Simulation summary

cyanogen (Pbca), external pressure of 2 GPa
functional: LDA
calculated electronic band gap: 4.3 eV

ZrMoS4 (Pmmn), +1.2% uniaxial strain along [100]
functional: rVV10
remark: without LO-TO splitting
highest-frequency Γ mode without LO–TO splitting: 367 cm⁻¹

Cd3TeS2 (C2)
functional: r2SCAN
remark: doubtful: the cell and its end members may not have kept one structure
energy relative to the composition-weighted average of CdTe and CdS in their P3121 forms: 34.20 meV/atom

MgZn3STe3 (Pmm2)
functional: PET-OMAD-S (machine-learned potential)
GH: 19.91 GPa
VRH Young's modulus: 52.48 GPa
Γ-point frequency of the computational cell's topmost phonon branch: 283.3 cm⁻¹
VRH Poisson's ratio: 0.318
polycrystalline longitudinal sound velocity: 3.888 km/s
polycrystalline shear wave velocity: 2.007 km/s